crystal, space group, case, functional, remark, result
amorphous InGaZnO4 quenched at 3 K/ps, -, "O atom (of a hydroxyl; neighbours Zn at 2.08 Å (which has 3 O), In at 2.15 Å (6 O), In at 2.43 Å (6 O); H at 0.968 Å; 0.97 Å from the defect) at interstitial H (charge -1; as a hydroxyl; nearest metals Zn at 2.5 Å, In at 2.6 Å, In at 2.7 Å, In at 2.7 Å and In at 2.7 Å)", r²SCAN, "such values missed their lab check; a learned potential made the glass; metals trap two of the electrons, and in HSE06 such forms are almost never as stable as charge +1; includes a lasting rearrangement of the glass", quadrupole coupling C_Q of ¹⁷O -6.00 MHz; field-gradient asymmetry η 0.24
near-interfacial As vacancy in the HfO2/InAs(001) heterostructure (In-terminated substrate), -, "IF 1, upper cation-terminated (001) InAs face against HfO2, depth 5.0 Å in InAs, NN: 4 In", HSE06, one site in one model; one charge is only metastable; the defect moves or rebonds away from this site; not converged with the cell's size; this method missed its lab check; includes rebonding, vertical level above valence band of InAs (charge -2 to -3) 1.38 eV; relaxation energy after the vertical transition (charge -2 to -3) 0.31 eV; vertical level above valence band of InAs (charge -3 to -2) 0.55 eV; relaxation energy after the vertical transition (charge -3 to -2) 0.53 eV; mass-weighted displacement ΔQ between the charge states (-2/-3) 20.9 amu^½ Å
SiH3(NiPr2) on clean hexagonal La2O3(0001), -, "molecular adsorbate, areal density 0.83 nm⁻²", r2SCAN+rVV10, -, shortest bond from adsorbate H to surface La 2.53 Å; shortest bond from adsorbate Si to surface O 1.71 Å; largest change in Si-H bond length on adsorption 0.118 Å; largest change in Si-N bond length on adsorption 0.037 Å; largest change in C-N bond length on adsorption 0.011 Å
reaction Hf(CH3)2Cp2* + H* → Hf(CH3)Cp2* + CH4* on Hf/N-terminated HfN(100), -, -, rev-vdW-DF2, further bonds break past the saddle, Hf-C distance in the transition state (breaking bond) 3.40 Å; C-H distance in the transition state (forming bond) 1.73 Å; magnitude of the transition state's imaginary frequency (rigid slab) 1014 cm-1; net Bader charge on the adsorbate in the transition state -0.98 e; zero-point correction to the forward barrier -0.12 eV
"V_O near the a-SiO2/a-InGaZnO4 interface, model 2", -, 3.2 angstroms inside the InGaZnO4 (amorphous) from interface 1, HISS, one site in one model; one charge is only metastable; the glass itself may hold the carrier; the defect moves or rebonds away from this site; an unsure charge correction; a lower structure may be missing; the same calculation in HSE06 missed its lab check, transition level above valence band of amorphous InGaZnO4 (+2/0) 3.64 eV
wurtzite GaN, P63mc, "Li on Ga's site next to Mn on Ga's site, charge +1, spin 1/2, about Cs symmetry, nucleus: Ga with 4 N at 1.92 to 2.03 Å, 3.2 Å from the atom with the most spin, mean of 2 alike", HSE06, the ground state is unsure; may not be the lowest state of this charge; may be spin-contaminated, quadrupole coupling eQVzz/h of ⁶⁹Ga 24.6 MHz; field-gradient asymmetry η 0.22; net spin on the atom (in its Voronoi cell) 0.008 electrons; net s spin on the atom (in its PAW sphere) 0.003 electrons; net p spin on the atom (in its PAW sphere) 0.006 electrons
Al7BN8, Cm, "Sr replacing B (Sr_B), atomically ordered alloy", HSE06, -, "distance from the Sr atom to its nearest neighbour, N (charge +1) 2.33 Å; displacement of the Sr atom from the lattice site (charge +1) 0.18 Å; distance from the Sr atom to its nearest neighbour, N (charge 0) 2.34 Å; displacement of the Sr atom from the lattice site (charge 0) 0.10 Å; distance from the Sr atom to its nearest neighbour, N (charge -1) 2.35 Å; displacement of the Sr atom from the lattice site (charge -1) 0.14 Å"
low quartz (SiO2), -, "Ge replacing Si next to S replacing O (Ge_Si–S_O), charge -1, spin 1/2, about C1 symmetry, nucleus: O with 1 Si at 1.59 Å and 1 Ge at 1.81 Å, 1.81 Å from the atom with the most spin", PBEsol on HSE06 geometries, "a lower, rearranged state exists", isotropic ¹⁷O hyperfine coupling a -40.6 MHz; axial ¹⁷O hyperfine coupling b (A∥ = a + 2b) -4.87 MHz; quadrupole coupling eQVzz/h of ¹⁷O -5.37 MHz; net spin on the atom (in its Voronoi cell) 0.032 electrons
the reaction RuCl2(CO)3* → RuCl(CO)3* + Cl* on Al/Ru-terminated RuAl(110), -, -, harmonic transition-state theory on optB88-vdW//rev-vdW-DF2, "the same calculation in rev-vdW-DF2 missed its lab check on barriers; the barrier may be too low, as DFT didn't follow the whole path; it probably has a faster way to split", "log10 of the forward rate constant in s⁻¹ (200 °C) 10.7; log10 of the forward rate constant in s⁻¹ (300 °C) 10.9; log10 of the forward rate constant in s⁻¹ (400 °C) 11.0; log10 of the backward rate constant in s⁻¹ (300 °C, per site at unit coverages) 5.5; log10 of the reaction probability per collision from the gas (300 °C) 0.0"
SiH3N(CH3)2* → N(CH3)2* + SiH3* step on Si-terminated NbSi2(10-12) already holding 7.8 CH3* per nm², -, cell cross-section 1.53 nm^2, RPBE//rev-vdW-DF2, "the saddle has no imaginary mode on a rigid slab; the surface itself rearranges; the layer rearranges into a higher form than its reference, and a lower one may exist; may include a further rebuilding of the surface; it binds differently on the clean surface", "energy of the transition state less that on the clean surface, both relative to the gas 3.05 eV"
wurtzite AlN, -, "vanadium replacing Al, spin-polarized, total moment 2 μB at charge state 0 and 3 μB at charge state -1", HSE06, "from an extrapolated curve; such barriers missed their lab check, and real ones can be far lower", classical capture barrier from the configuration-coordinate curves (electron capture at charge 0) 0.01 eV
W-site-doped 2H-WSe2 (P63/mmc) with an atomic ratio Hf/(W + Hf) of 4.17% (6.7×10²⁰ cm⁻³), -, "periodically doped layered bulk, dopants neutral, r2SCAN+rVV10 cell kept as before doping", r2SCAN on r2SCAN+rVV10 geometries, the same calculation in HSE06 missed its lab check, change from spin-orbit coupling in the optical effective mass (undoped host with as many holes in rigid bands) 2 %